First-principles data

- TiSi2 (Cmcm), interstitial P, P takes a site of Si and pushes that atom out, under 1 bar each of PH3 and H2, if no compound forms: r²SCAN (remark: not checked against measurements; the lowest interstitial has a host atom off its site, which may take a high barrier to reach; in the undisturbed crystal it would dissolve less, bind to vacancies more strongly and perhaps move faster) log10 of the solubility in P atoms per host atom (100 °C) -58.5, log10 of the solubility in P atoms per host atom (400 °C) -32.0, log10 of the solubility in P atoms per host atom (800 °C) -19.5
- MoN (Pnma), P interstitial defect (Pᵢ), P on the N site with the host atom pushed off it, p(PH₃) = p(H₂) = 1 bar, assuming no compound formation: r²SCAN+rVV10 on rescaled r²SCAN geometries (remark: not checked against measurements; the defect's cell may have distorted, which slightly raises its energy; the small cell strains the interstitial, raising its energy) log10 of the solubility in P atoms per host atom (100 °C) -59.6, log10 of the solubility in P atoms per host atom (400 °C) -32.8, log10 of the solubility in P atoms per host atom (800 °C) -20.2
- CoSi (P2₁3), P interstitial defect (Pᵢ), P on the Si site with the host atom pushed off it, p(PH₃) = p(H₂) = 1 bar, assuming no compound formation: RPBE on rescaled r²SCAN geometries (remark: not checked against measurements) log10 of the solubility in P atoms per host atom (100 °C) -71.7, log10 of the solubility in P atoms per host atom (400 °C) -39.4, log10 of the solubility in P atoms per host atom (800 °C) -24.3
- Al (Fm3̄m), P interstitial defect (Pᵢ), P_P2 = 1 bar, solid solution only, compounds not considered: PBEsol on rescaled r²SCAN geometries (remark: not checked against measurements) log10 of the solubility in P atoms per host atom (100 °C) -18.4, log10 of the solubility in P atoms per host atom (400 °C) -11.9, log10 of the solubility in P atoms per host atom (800 °C) -8.8